DFT results

Task: estimate the r2SCAN+rVV10 result for Al substituting for Fe in Ba3CaFe2O9 (space group P-3m1) (1 in 4).
Answer: substitution energy -1.7 eV

Q: What does HSE06 hybrid DFT give for the (100) surface of Ta6Nb5 (space group C2/m) (17.6 Å film)?
A: The work function is 3.5 eV.

Task: estimate the r2SCAN meta-GGA result for a neutral Cu monovacancy in AuCu₄In (space group F4̄3m) (24-site supercell).
Answer: mean outward shift of the defect site's first shell of neighbours -0.077 Å and largest shift of a host atom 0.114 Å

Task: estimate the HSE06 hybrid DFT result for trigonal lithium hexafluorozirconate.
Answer: energy of formation -3.6 eV/atom

Q: What does BEEF-vdW give for Mo₂Co₂IrSi₄ (space group Cm) (remark: doubtful: it includes the strain energy of another functional's geometry)?
A: The energy of mixing from Mo2Co3Si4 and Mo2Ir3Si4 in the Imm2 structure is 20.13 meV/atom.

Q: What does PET-MAD-S 1.6 (machine-learned potential) give for Sn on the In site in Ag₅In (space group R3m) (1 out of 4)?
A: The substitution energy is 0.4 eV.

Q: What does DFT-LDA give for the (11-20) surface of delta-Al3Ni2 (space group P-3m1) (8.0 Å film) (remark: doubtful: it includes the strain energy of another functional's geometry)?
A: The surface energy is 2.0 J/m2.

Task: estimate the HSE06+D3(BJ) result for Zr₃TiSeTe₇ (space group P3m1).
Answer: density of states within about 0.4 eV of the Fermi level 0.265 states/eV per atom

Task: estimate the HSE06 hybrid DFT result for MgSnP2O8 (space group C2/m).
Answer: computed band gap 4.9 eV

Q: What does GGA-PBEsol give for a film with its surfaces parallel to the (001) planes of cobalt diselenide (CoSe₂) (approximately 10 Å thick)?
A: The lattice constant a is 6.755 Å, the mean distance to the nearest neighbour is 2.277 Å and the height between the outermost atoms is 7.193 Å.

Q: What does r2SCAN meta-GGA give for a neutral Al vacancy (site 4 of 5) in InAl5As5Sb (space group Cm) (36-atom cell)?
A: The mean outward shift of the defect site's first shell of neighbours is -0.218 Å and the largest shift of a host atom is 0.676 Å.

Q: What does r2SCAN meta-GGA give for Se substituting for O (next to 1 Fe and 1 Ti) in SrBiFeTiO6 (space group R3) (1 in 24) (remark: not the ground state)?
A: The net spin moment of the cell is 20 μB and the largest spin moment on one atom is 3.897 μB.

Task: estimate the r2SCAN meta-GGA result for DyCuSb₂ (space group P4/nmm).
Answer: energy of formation -0.7 eV/atom

Q: What does r2SCAN+rVV10 give for the (11-20) surface of MgPb2S2Se (space group P3m1) (6.1 Å film)?
A: The electron affinity is 3.8 eV.

Q: What does GGA-PBEsol give for the (110) NbW₄Mo₅ surface (space group P4/mmm) (8.9-Å-thick slab)?
A: The computed band gap is 0.0 eV.

Q: What does DFT-LDA give for the (110) MgWRh₂ surface (space group P4/mmm) (6.1-Å-thick slab)?
A: The work function is 4.7 eV.

Task: estimate the OFR2 result for Ag on the Au site in LaAu₂Ge₂ (space group I4/mmm) (1 out of 10).
Answer: density of states within about 0.4 eV of the Fermi level 0.292 states/eV per atom

Task: estimate the HSE06 hybrid DFT result for the (110) surface of MgYCu2 (space group Fm-3m) (7.0 Å film) (remark: doubtful).
Answer: density of states within about 0.2 eV of the Fermi level 0.492 states/eV per atom

Q: What does HSE06 hybrid DFT give for the (101) surface of Zr4AlAs (space group P4/mcc) (6.3 Å film) (remark: doubtful: it includes the strain energy of another functional's geometry)?
A: The surface energy is 1.9 J/m2.

Task: estimate the r2SCAN meta-GGA result for Ag substituting for Pd in Pd6Cu2B (space group Fm-3m) (1 in 24) (remark: doubtful).
Answer: density of states within about 0.4 eV of the Fermi level 0.475 states/eV per atom

Task: estimate the GGA-PBEsol result for a film with its surfaces parallel to the (101̄0) planes of Y₆GaAs₂ (thickness t ≈ 14 Å (ordered-cell indices), Lu substitution at the outermost Y sites).
Answer: work function 3.0 eV

Q: What does optB88-vdW give for D03 WTa₃?
A: The density of states within about 0.4 eV of the Fermi level is 1.086 states/eV per atom.

Q: What does MACE-MPA-0 (machine-learned potential) give for a neutral Rh antisite on the Mo site in MoRh₇ (space group Fm3̄m) (supercell size: 32 atoms, chemical potential limit: Mo-rich)?
A: The defect formation energy is 0.6 eV.

Task: estimate the PET-OMat-S (machine-learned potential) result for Te substituting for S (site 7 of 7) in Mg3Pb5S7Se (space group Cm) (1 in 21).
Answer: substitution energy 0.8 eV